Q: What does LAK on r2SCAN geometries give for an O atom (bonded to 2 In, 1 Ga and 1 Zn; 2.77 Å from the defect) at an O vacancy (charge 0; the missing O was bonded to 2 In, 1 Ga and 1 Zn; nearest metals Ga at 1.5 Å, In at 2.1 Å, In at 2.6 Å, Zn at 2.9 Å and Zn at 3.0 Å) in a-InGaZnO (In:Ga:Zn = 3:2:1) (remark: such values missed their lab check; a learned potential made the glass)?
A: The ¹⁷O quadrupolar coupling constant C_Q is -3.66 MHz.

Q: What does HSE06 on r2SCAN geometries give for an O atom (bonded to 2 In, 1 Ga and 1 Zn; 3.61 Å from the defect) at interstitial H (charge -1; as H on metal; nearest metals Ga at 1.6 Å, In at 2.9 Å, In at 3.1 Å, Zn at 3.2 Å and In at 3.3 Å) in a-InGaZnO (In:Ga:Zn = 10:1:1) (remark: such values missed their lab check; a learned potential made the glass; the structure isn't a minimum in HSE06; usually not the lowest form at this charge)?
A: The ¹⁷O quadrupolar coupling constant C_Q is 1.48 MHz.

Q: What does LAK on r2SCAN geometries give for an O atom (bonded to 1 In and 2 Ga; 3.15 Å from the defect) at an O vacancy holding two H (charge +2; as one H on metal and a hydroxyl; the missing O was bonded to 2 Ga and 1 Zn; nearest metals Ga at 1.8 Å, Ga at 1.9 Å, Zn at 2.6 Å, Ga at 2.9 Å and Ga at 3.7 Å) in amorphous In-Ga-Zn oxide (In:Ga:Zn = 1:4:1) (remark: such values missed their lab check; a learned potential made the glass)?
A: The ¹⁷O quadrupolar coupling constant C_Q is 3.90 MHz.

Q: What does DFT (r2SCAN) give for an O atom (bonded to 3 Ga; 3.77 Å from the defect) at interstitial H (charge -1; as a hydroxyl; nearest metals Zn at 2.2 Å, Ga at 2.5 Å, Zn at 2.5 Å, Zn at 2.7 Å and Ga at 3.0 Å) in amorphous Ga-Zn-O with Ga:Zn = 1:1 (remark: such values missed their lab check; a learned potential made the glass; metals trap two of the electrons)?
A: The ¹⁷O quadrupolar coupling constant C_Q is 6.09 MHz and the asymmetry parameter η of the electric field gradient tensor is 0.26.

Task: estimate the LAK on r2SCAN geometries result for an O atom (bonded to 1 In, 1 Ga and 2 Zn at 1.92 to 2.15 Å) in a-InGaZnO (In:Ga:Zn = 1:2:1) (quenched, defect-free, sample ID 6) (remark: such values missed their lab check; a learned potential made the glass; the sign means little, as η is near 1).
Answer: ¹⁷O quadrupolar coupling constant C_Q 2.67 MHz

Task: estimate the DFT (r2SCAN) result for an O atom (bonded to 2 Ga and 1 Zn; to 3 Ga without the defect; 1.82 Å from the defect) at an O vacancy (charge +2; the missing O was bonded to 2 Ga and 1 Zn; nearest metals Zn at 1.8 Å, Ga at 2.1 Å, Ga at 2.6 Å, Zn at 3.0 Å and Ga at 3.3 Å) in amorphous Ga-Zn oxide (Ga:Zn = 2:1) (remark: such values missed their lab check; a learned potential made the glass).
Answer: ¹⁷O quadrupolar coupling constant C_Q 5.43 MHz and asymmetry parameter η of the electric field gradient tensor 0.46

Task: estimate the LAK on r2SCAN geometries result for an O atom (bonded to 1 In, 1 Ga and 1 Zn; 3.22 Å from the defect) at an O vacancy (charge 0; the missing O was bonded to 2 In and 1 Ga; nearest metals In at 1.3 Å, In at 1.8 Å, Ga at 2.9 Å, Zn at 3.3 Å and Zn at 3.5 Å) in a-InGaZnO (In:Ga:Zn = 1:3:2) (remark: such values missed their lab check; a learned potential made the glass).
Answer: ¹⁷O quadrupolar coupling constant C_Q 4.20 MHz

Task: estimate the DFT (r2SCAN) result for an O atom (neighbours Ga at 1.84 Å (which has 4 O), Zn at 1.88 Å (4 O), In at 2.23 Å (4 O); 3.18 Å from the defect) at an O vacancy holding one H (charge -1; as H on metal; the missing O was bonded to 2 In and 1 Ga; nearest metals In at 2.0 Å, In at 2.1 Å, Ga at 2.1 Å, Zn at 2.7 Å and Zn at 3.2 Å) in a-InGaZnO (In:Ga:Zn = 2:1:1) (remark: such values missed their lab check; a learned potential made the glass; it may ionize in a larger cell; metals trap two of the electrons, and in HSE06 such forms are almost never as stable as charge +1).
Answer: ¹⁷O quadrupolar coupling constant C_Q 4.37 MHz and asymmetry parameter η of the electric field gradient tensor 0.81

Task: estimate the HSE06 on r2SCAN geometries result for an O atom (bonded to 2 In and 2 Zn; 3.28 Å from the defect) at an O vacancy holding two H (charge 0; as two H on metals; the missing O was bonded to 4 Zn; nearest metals Zn at 1.7 Å, Zn at 2.0 Å, Zn at 2.5 Å, Zn at 3.1 Å and Zn at 3.4 Å) in amorphous In-Zn oxide (In:Zn = 1:3) (remark: such values missed their lab check; a learned potential made the glass; includes a lasting rearrangement of the glass; the sign means little, as η is near 1).
Answer: ¹⁷O quadrupolar coupling constant C_Q -1.64 MHz

Task: estimate the HSE06 on r2SCAN geometries result for an O atom (bonded to 2 In and 2 Zn; 2.89 Å from the defect) at an O vacancy holding two H (charge 0; as two H on metals; the missing O was bonded to 2 In and 2 Zn; nearest metals Zn at 1.8 Å, In at 2.2 Å, In at 2.4 Å, Zn at 2.6 Å and Ga at 3.3 Å) in a-InGaZnO (In:Ga:Zn = 1:1:2) (remark: such values missed their lab check; a learned potential made the glass).
Answer: ¹⁷O quadrupolar coupling constant C_Q 1.89 MHz

Q: What does DFT (r2SCAN) give for an O atom (bonded to 1 In and 2 Ga; 3.32 Å from the defect) at an O vacancy (charge +2; the missing O was bonded to 3 Ga; nearest metals Ga at 2.2 Å, Ga at 2.6 Å, Ga at 2.6 Å, Ga at 3.1 Å and Ga at 3.2 Å) in amorphous In-Ga oxide (In:Ga = 1:2) (remark: such values missed their lab check; a learned potential made the glass; includes a lasting rearrangement of the glass)?
A: The ¹⁷O quadrupolar coupling constant C_Q is 5.22 MHz and the asymmetry parameter η of the electric field gradient tensor is 0.13.

Task: estimate the HSE06 on r2SCAN geometries result for an O atom (bonded to 2 In and 2 Ga; 3.00 Å from the defect) at an O vacancy (charge 0; the missing O was bonded to 3 In and 1 Ga; nearest metals In at 1.5 Å, Ga at 1.8 Å, In at 2.3 Å, In at 2.4 Å and Zn at 3.0 Å) in a-InGaZnO (In:Ga:Zn = 3:1:2) (remark: such values missed their lab check; a learned potential made the glass; it may ionize in a larger cell).
Answer: ¹⁷O quadrupolar coupling constant C_Q -3.00 MHz

Q: What does HSE06 on r2SCAN geometries give for an O atom (bonded to 2 Ga and 2 Zn; 3.58 Å from the defect) at interstitial H (charge +1; as a hydroxyl; nearest metals Zn at 2.4 Å, Ga at 2.4 Å, Zn at 2.6 Å, In at 2.7 Å and Ga at 2.8 Å) in a-InGaZnO (In:Ga:Zn = 1:1:4) (remark: such values missed their lab check; a learned potential made the glass; includes a lasting rearrangement of the glass)?
A: The ¹⁷O quadrupolar coupling constant C_Q is 1.94 MHz.

Task: estimate the LAK on r2SCAN geometries result for an O atom (bonded to 3 In and 1 Zn; 2.94 Å from the defect) at an O vacancy holding one H (charge +1; as H on metal; the missing O was bonded to 1 In and 2 Zn; nearest metals Zn at 1.8 Å, In at 2.0 Å, Zn at 2.6 Å, Zn at 3.4 Å and Zn at 3.4 Å) in amorphous In-Ga-Zn oxide (In:Ga:Zn = 2:1:3) (remark: such values missed their lab check; a learned potential made the glass).
Answer: ¹⁷O quadrupolar coupling constant C_Q -2.58 MHz

Task: estimate the DFT (r2SCAN) result for an O atom (bonded to 1 In, 1 Ga and 2 Zn; 2.69 Å from the defect) at an O vacancy with one H 2.3 Å away (charge -1; as H on metal; the missing O was bonded to 1 In and 2 Ga; the metals nearest to the vacant site are Ga at 1.5 Å, Zn at 1.6 Å, Zn at 2.3 Å, Ga at 2.5 Å and Ga at 3.0 Å) in amorphous form of InGaZnO4 (remark: such values missed their lab check; a learned potential made the glass; metals trap two of the electrons, and in HSE06 such forms are almost never as stable as charge +1).
Answer: ¹⁷O quadrupolar coupling constant C_Q -2.34 MHz and asymmetry parameter η of the electric field gradient tensor 0.36

Task: estimate the r2SCAN with semicore states result for an O atom (bonded to 1 In and 3 Zn at 1.98 to 2.19 Å) in a-InGaZnO (In:Ga:Zn = 5:1:6) (quenched, defect-free, sample ID 6) (remark: such values missed their lab check; a learned potential made the glass).
Answer: ¹⁷O quadrupolar coupling constant C_Q 2.77 MHz

Q: What does LAK on r2SCAN geometries give for an O atom (bonded to 1 Ga and 3 Zn; 3.80 Å from the defect) at an O vacancy (charge +2; the missing O was bonded to 1 Ga and 3 Zn; nearest metals Zn at 2.3 Å, Zn at 2.4 Å, Zn at 2.7 Å, Ga at 3.0 Å and Ga at 3.5 Å) in amorphous Ga-Zn-O with Ga:Zn = 1:2 (remark: such values missed their lab check; a learned potential made the glass)?
A: The ¹⁷O quadrupolar coupling constant C_Q is 2.03 MHz.

Task: estimate the LAK on r2SCAN geometries result for an O atom (bonded to 2 In and 1 Ga at 1.82 to 2.17 Å) (the lower in coupling of 2 such) in amorphous In-Ga oxide (In:Ga = 3:1) (defect-free, quenched sample 6) (remark: such values missed their lab check; a learned potential made the glass).
Answer: ¹⁷O quadrupolar coupling constant C_Q 4.13 MHz

Task: estimate the DFT (r2SCAN) result for an O atom (bonded to 4 In; 2.70 Å from the defect) at an O vacancy holding one H (charge +1; as H on metal; the missing O was bonded to 4 In; nearest metals In at 2.0 Å, In at 2.3 Å, In at 2.5 Å, In at 2.9 Å and Zn at 3.4 Å) in amorphous In-Zn-O with In:Zn = 5:1 (remark: such values missed their lab check; a learned potential made the glass).
Answer: ¹⁷O quadrupolar coupling constant C_Q 4.08 MHz and asymmetry parameter η of the electric field gradient tensor 0.36

Task: estimate the DFT (r2SCAN) result for an O atom (bonded to 1 In, 1 Ga and 1 Zn; 3.00 Å from the defect) at an O vacancy holding one H (charge +1; as H on metal; the missing O was bonded to 1 Ga and 3 Zn; nearest metals Zn at 1.8 Å, Zn at 1.8 Å, Zn at 2.7 Å, Zn at 2.9 Å and Ga at 2.9 Å) in a-InGaZnO (In:Ga:Zn = 1:3:6) (remark: such values missed their lab check; a learned potential made the glass; includes a lasting rearrangement of the glass).
Answer: ¹⁷O quadrupolar coupling constant C_Q 4.37 MHz and asymmetry parameter η of the electric field gradient tensor 0.66

Task: estimate the r2SCAN with semicore states result for an O atom (bonded to 3 Ga at 1.85 to 1.96 Å) in amorphous In-Ga-O with In:Ga = 1:5 (quenched, defect-free, sample ID 5) (remark: such values missed their lab check; a learned potential made the glass).
Answer: ¹⁷O quadrupolar coupling constant C_Q 6.57 MHz

Q: What does LAK on r2SCAN geometries give for an O atom (bonded to 1 In and 2 Ga; 3.53 Å from the defect) at an O vacancy (charge +2; the missing O was bonded to 2 In and 2 Ga; nearest metals Ga at 2.0 Å, Ga at 2.1 Å, In at 2.4 Å, In at 2.5 Å and Ga at 3.2 Å) in amorphous In-Ga-O with In:Ga = 1:1 (remark: such values missed their lab check; a learned potential made the glass)?
A: The ¹⁷O quadrupolar coupling constant C_Q is 2.72 MHz.

Task: estimate the LAK on r2SCAN geometries result for an O atom (bonded to 1 In and 3 Zn at 1.85 to 2.13 Å) in amorphous In-Zn-O with In:Zn = 1:5 (quenched, defect-free, sample ID 3) (remark: such values missed their lab check; a learned potential made the glass; the sign means little, as η is near 1).
Answer: ¹⁷O quadrupolar coupling constant C_Q -1.74 MHz

Task: estimate the r2SCAN with semicore states result for an O atom (bonded to 3 In and 1 Zn at 1.95 to 2.21 Å) in amorphous In-Ga-Zn oxide (In:Ga:Zn = 3:1:1) (defect-free, quenched sample 6) (remark: such values missed their lab check; a learned potential made the glass).
Answer: ¹⁷O quadrupolar coupling constant C_Q -1.52 MHz